Calculated properties

## bare CoSi2(111), ending in a Si-Co-Si trilayer, ordered monolayer of the carboxylic acid C9H18O2 (R-COOH → RCOO* + ½ H2, R = octyl), molecules packed at 5.47 per nm², 2 to a cell
rev-vdW-DF2 results
remark: this kind of calculation missed its lab check; such tilts were far too large; includes a rearrangement of the surface
mean tilt of the tails from the surface normal: 7.5 degrees

## clean AlN(10$\bar{1}$0) surface, ordered monolayer of the phosphonic acid C12H24F3O3P (R-PO(OH)2 → RPO3H* + H*, R = 12,12,12-trifluorododecyl, H* on a surface anion), molecules packed at 4.32 per nm², 2 to a cell
rev-vdW-DF2 results
remark: this kind of calculation missed its lab check; such tilts were far too large; protons moved, so the layer isn't quite the equation's product; the molecules pull a cation off the surface, and may etch it
mean tilt of the tails from the surface normal: 39.5 degrees

## bare θ-TaN(0001), ending in Ta, ordered monolayer of the thiol C10H5F17S (R-SH → RS* + ½ H2, R = 1H,1H,2H,2H-perfluorodecyl), 3.84 molecules per nm², 2 per cell
rev-vdW-DF2 results
remark: this kind of calculation missed its lab check; such tilts were far too large
mean tilt of the tails from the surface normal: 21 degrees

## pristine (111) facet of Al, ordered monolayer of the thiol C6HF5S (R-SH → RS* + ½ H2, R = pentafluorophenyl), molecules packed at 4.15 per nm², 2 to a cell
rev-vdW-DF2 results
remark: this kind of calculation missed its lab check; such tilts were far too large
mean tilt of the tails from the surface normal: 16 degrees

## bare Ta(110), ordered monolayer of the thiol C11H24OS (R-SH → RS* + ½ H2, R = 11-hydroxyundecyl), 3.72 molecules per nm², 2 per cell
rev-vdW-DF2 results
remark: this kind of calculation missed its lab check; such tilts were far too large
mean tilt of the tails from the surface normal: 49.5 degrees

## Al$_2$O$_3$(1$\bar{1}$02) (α phase, clean surface), ordered monolayer of the sulfonic acid C10H5F17O3S (R-SO3H → RSO3* + H*, R = 1H,1H,2H,2H-perfluorodecyl, H* on a surface anion), molecules packed at 3.08 per nm², 3 to a cell
rev-vdW-DF2 results
remark: this kind of calculation missed its lab check; such tilts were far too large
mean tilt of the tails from the surface normal: 33.3 degrees

## clean TiN(100) surface, ordered monolayer of the carboxylic acid C19H38O2 (R-COOH → RCOO* + ½ H2, R = octadecyl), molecules packed at 4.48 per nm², 2 to a cell
rev-vdW-DF2 results
remark: this kind of calculation missed its lab check; such tilts were far too large
mean tilt of the tails from the surface normal: 36.5 degrees

## clean monoclinic ZrO$_2$(001), ordered monolayer of the alcohol C12H26O (R-OH → RO* + H*, R = dodecyl, H* on a surface anion), molecules packed at 2.48 per nm², 2 to a cell
rev-vdW-DF2 results
remark: this kind of calculation missed its lab check; such tilts were far too large; includes a rearrangement of the surface
mean tilt of the tails from the surface normal: 64.5 degrees

## OH-terminated α-quartz SiO$_2$(0001) with 9.7 geminal OH groups per nm², ordered monolayer of the aminosilane C15H36N2Si (O-H* + R-SiMe2(NMe2) → O-SiMe2R* + HNMe2, R = 11-aminoundecyl), molecules packed at 1.95 per nm², 2 to a cell
rev-vdW-DF2 results
remark: this kind of calculation missed its lab check; such tilts were far too large
mean tilt of the tails from the surface normal: 68 degrees

## Si(111) surface whose outermost atoms are each bonded to one terminal H, ordered monolayer of the alkene C8H3F5 (Si-H* + R-CH=CH2 → Si-CH2CH2R*, R = pentafluorophenyl), molecules packed at 3.13 per nm², 2 to a cell
rev-vdW-DF2 results
remark: this kind of calculation missed its lab check; such tilts were far too large
mean tilt of the tails from the surface normal: 9.5 degrees

## bare RuO2(110), ordered monolayer of the phosphonic acid C18H39O3P (R-PO(OH)2 → RPO3H* + H*, R = octadecyl, H* on a surface anion), 3.4 molecules per nm², 2 per cell
rev-vdW-DF2 results
remark: this kind of calculation missed its lab check; r2SCAN+rVV10's magnetism here may be an artefact; such tilts were far too large; a proton has passed between the heads, so the equation gives their average form; without spin, though the layer may be magnetic
mean tilt of the tails from the surface normal: 53.5 degrees

## pristine (111) facet of Au, ordered monolayer of the carboxylic acid C12H22O2 (R-COOH → RCOO* + ½ H2, R = undec-10-enyl), molecules packed at 3.92 per nm², 2 to a cell
rev-vdW-DF2 results
remark: this kind of calculation missed its lab check; such tilts were far too large; without the herringbone reconstruction
mean tilt of the tails from the surface normal: 45.5 degrees